Compound & Space group & System & Method & Remark & Result & expt. \\
\hline
In$_{2}$Na$_{4}$PSb & Amm2 & - & LDA & - & D(E) averaged from about 0.2 eV below to about 0.2 eV above E$_{F}$ 0.504 states/eV per atom & - \\
C$_{2}$GeMo$_{4}$Si & P$\bar{6}$m2 & - & PBEsol & - & elastic constant C$_{33}$ 352.0 GPa; elastic constant C$_{44}$ 116.9 GPa; Poisson's ratio (Voigt–Reuss–Hill average) 0.327; aggregate compressional wave velocity V$_{P}$ 6.582 km s⁻¹; shear sound speed (polycrystalline) 3.335 km s⁻¹; Debye temperature from elastic wave velocities 475.7 K & - \\
Ti2TaNb3 & Cmmm & on the lattice of Ti2TaMo3 & PBEsol & - & D(E) averaged from about 0.2 eV below to about 0.2 eV above E$_{F}$ 1.594 states/eV per atom & - \\
AlLaSSe & Pm & -1.6% (001) biaxial strain & HSE06 & - & atomic volume 23.2 Å3/atom & - \\
Cu2MgSiSe2Te2 & Fmm2 & - & PBEsol & - & ΔE$_{f}$ -0.36 eV per atom & - \\
Ta5Pd2 & I4/mmm & - & MACE-MPA-0 (machine-learned potential) & - & K$_{0}$ 198 GPa & - \\
AcBaGaO$_{4}$ & I4mm & - & MACE-MPA-0 (machine-learned potential) & - & lowest Γ-point phonon frequency excluding acoustic modes (imaginary reported as negative) 75.34 cm-1 & - \\
AlPt$_{4}$Ta & F$\bar{4}$3m & - & HISS & - & lowest Γ-point phonon frequency excluding acoustic modes (imaginary reported as negative) -111.5 cm-1 & - \\
RbPbI3 & Pnma & - & MACE-MPA-0 (machine-learned potential) & - & ΔE$_{f}$ -1.17 eV per atom & - \\
Li3H3I2ClBr3 & Cm & +1% biaxial strain in the (001) plane & DD-r2SCANH+SOC & - & calculated minimum direct energy gap 6.844 eV & - \\
Ga2AlPTe3 & Cm & - & HSE06 & doubtful & electron band mass 0.28 mₑ & - \\
6H-CSi & P6$_{3}$mc & biaxially strained by +2.4% in the (0001) plane, cell otherwise fixed & GLLB-SC & - & calculated minimum direct energy gap 4.391 eV & unstrained CSi (cubic, F-43m): smallest direct gap 6.0 eV (300 K) \\